1. V_O near the Al2O3/In0.5Ga0.5As(001) interface (As-terminated In0.5Ga0.5As), 2.8 Å deep in a-Al2O3 from interface 1 (top As-terminated (001) surface of In0.5Ga0.5As): HISS (remark: one site in one model; shallow levels aren't counted) stable charge across the gap of In0.5Ga0.5As 0.00 e